DFT results

clean Cu(111) vs. amorphous SiO2 with 4.1 OH/nm², initial uptake of tetraisopropoxohafnium after the inhibitor acetylacetone (enol) (100 Pa; a full layer wherever it stays), precursor pressure of 10 Pa; transition-state theory on rev-vdW-DF2//r2SCAN+rVV10 (no better than guessing on published processes) (remark: this method missed its lab check on sticking probabilities; first steps on ideal surfaces, not a film's selectivity; one patch of a glass that a learned potential made; the limits are for a further step that takes 1 s or no time; the slab has a lower form; this approach missed its lab check on selectivity); lower estimate of log10 of the relative uptake rate, Cu(111) vs. SiO2, at T = 150 °C: -2.8; lower estimate of log10 of the relative uptake rate, Cu(111) vs. SiO2, at T = 250 °C: -3.8; lower estimate of log10 of the relative uptake rate, Cu(111) vs. SiO2, at T = 350 °C: -4.3; upper limit of log10(R_Cu(111)/R_SiO2) for uptake at 150 °C: 0.0; upper limit of log10(R_Cu(111)/R_SiO2) for uptake at 250 °C: -0.7; upper limit of log10(R_Cu(111)/R_SiO2) for uptake at 350 °C: -1.6